First-principles data

| compound | space group | case | experiment | method | result |
|---|---|---|---|---|---|
| trigonal TiMoSe3Te | P3m1 | - | - | r2SCAN+rVV10 | wavenumber of the lowest-lying optical phonon at the Brillouin zone centre (negative if imaginary) 23.69 1/cm |
| orthorhombic WIr5 | Cmmm | - | - | DFT (PBEsol) | wavenumber of the lowest-lying optical phonon at the Brillouin zone centre (negative if imaginary) 106.2 1/cm |
| monoclinic CdSn2I6 | C2/m | uniaxial [100] strain of +0.5% | - | r2SCAN+rVV10 | wavenumber of the lowest-lying optical phonon at the Brillouin zone centre (negative if imaginary) 20.75 1/cm |
| hexagonal TiBiSe2 | P-6m2 | - | - | DFT-LDA | wavenumber of the lowest-lying optical phonon at the Brillouin zone centre (negative if imaginary) 37.61 1/cm |
| ZnO | P63/m | - | ZnO (P63mc): thermal conductivity = 54 W/(m K) (single crystal, along c, 300 K); ZnO (wurtzite, P63mc): thermal conductivity = 60 W/(m K) (300 K), thermal conductivity = 60 W/(m K) (in the basal plane) | r2SCAN meta-GGA | wavenumber of the lowest-lying optical phonon at the Brillouin zone centre (negative if imaginary) 75.45 1/cm; lattice thermal conductivity at 300 K, averaged over x, y and z 11.35 W/(m·K); 300 K lattice thermal conductivity (LTC) transverse to the c axis 8.461 W/(m·K); c-axis lattice thermal conductivity at 300 K 17.14 W/(m·K); directionally averaged lattice thermal conductivity at 300 K without isotope scattering 11.71 W/(m·K) |
| tetragonal Ga3BP4 | P-4m2 | biaxial ε∥ = +2.25%, (001) plane | - | GFN1-xTB (tight binding) | wavenumber of the lowest-lying optical phonon at the Brillouin zone centre (negative if imaginary) 74.06 1/cm |
| trigonal LaYCN2O2 | P3m1 | - | - | r2SCAN meta-GGA | wavenumber of the lowest-lying optical phonon at the Brillouin zone centre (negative if imaginary) 104.2 1/cm; lattice thermal conductivity at 300 K, averaged over x, y and z 4.477 W/(m·K); 300 K lattice thermal conductivity (LTC) transverse to the c axis 5.478 W/(m·K); c-axis lattice thermal conductivity at 300 K 2.476 W/(m·K); directionally averaged lattice thermal conductivity at 300 K without isotope scattering 4.477 W/(m·K) |
| cubic HfIrAl | F-43m | - | - | DFT-LDA | wavenumber of the lowest-lying optical phonon at the Brillouin zone centre (negative if imaginary) 144.6 1/cm |
| orthorhombic IrAl5 | Pmmm | biaxial ε∥ = +0.8%, (010) plane | - | HISS | wavenumber of the lowest-lying optical phonon at the Brillouin zone centre (negative if imaginary) 113.6 1/cm |
| monoclinic Te2SeSO8 | Cm | biaxial ε∥ = +2%, (010) plane | - | r2SCAN meta-GGA | wavenumber of the lowest-lying optical phonon at the Brillouin zone centre (negative if imaginary) -79.15 1/cm; average high-frequency dielectric constant 4.105; direction-averaged n(0) 2.026 |
| tetragonal Li2CdBr4 | P-42m | - | - | MACE-MPA-0 (machine-learned potential) | wavenumber of the lowest-lying optical phonon at the Brillouin zone centre (negative if imaginary) 44.93 1/cm |
| hexagonal BaCdCO3F2 | P63/m | - | - | r2SCAN meta-GGA | wavenumber of the lowest-lying optical phonon at the Brillouin zone centre (negative if imaginary) 63.03 1/cm; average high-frequency dielectric constant 2.863; direction-averaged n(0) 1.692; optical birefringence (extraordinary minus ordinary) -0.109 |